Simulation summary

r2SCAN predicts that intermetallic Pr5Mg41 in I4/m, no. 87 has an electrons per atom (filled shells, Pr 5d) of 3.1 and a band centre from the Fermi level (filled shells, Pr 5d) of -1.18 eV. r²SCAN + SOC predicts that C12H30IKN6O6 in R-3, no. 148 has a r2SCAN gap with the coupling of 3.95 eV. r2SCAN predicts that ivsite (Na3(HSO4)(SO4)) has a shear modulus of 19.9 GPa, a Young's modulus of 51.1 GPa, a Poisson ratio of 0.28, a density of 2.43 g/cm³, a hydrostatic bulk modulus of 38.2 GPa and a universal anisotropy index of 0.27. r2SCAN predicts that LaScZn2In2 in P3m1 has a shear modulus of 48.8 GPa, a Young's modulus of 118 GPa, a Poisson ratio of 0.21, a density of 6.56 g/cm³, a hydrostatic bulk modulus of 67.3 GPa and a universal anisotropy index of 0.17. r²SCAN+U gives the indium vanadium fluoride InVF6 in Fm-3m, no. 225 a net moment of 0.2 μB/atom. r²SCAN+rVV10 gives C14H28Cu2O20 in P-1, no. 2 an energy above hull of 99 meV/atom, a cohesive energy of 4.52 eV/atom and a density of 2.04 g/cm³. r2SCAN gives Sc2ZrTiN4 in P2/m a unscreened plasma energy of free electrons of 5.61 eV, a least unscreened plasma energy over polarisations of 5.34 eV, a lowest plasmon of 2.16 eV, a width of clear window above plasmon of 0.00 eV, a plasmonic quality −ε1/ε2 at 633 nm of 0.98 and a sunlight absorbed by an opaque piece of 42 %. r²SCAN shifted to the HSE06 gap gives the cadmium uranium osmium oxide Cd2UOsO8 in Cmmm, no. 65 a theoretical onset above band gap of 0.27 eV, an onset of direct absorption at 10 per μm of 2.91 eV, a direct absorption at 589 nm of 3.6 per μm and an efficiency of an ideal solar cell 0.5 μm thick by direct absorption of 22.3 %.